Computed values

With r2SCAN+rVV10, we obtain for the (210) surface of cubic Zn₃BeTe₄ (P4̄3m, no. 215) a surface energy of 0.58 J/m2.
With r2SCAN+rVV10, we obtain for the (001) surface of monoclinic Mg₃Si₄O₁₀F₂ (Cc, no. 9) a surface energy of 0.12 J/m2.
Calculations on the (100) surface of tetragonal Nb₆O (P4₂/mnm, no. 136) with DFT (r2SCAN) yield a surface energy of 2.19 J/m2.
Calculations on the (121) surface of Cd15PdTe15 (Pmn21) with DFT (r2SCAN) yield a surface energy of 0.35 J/m2.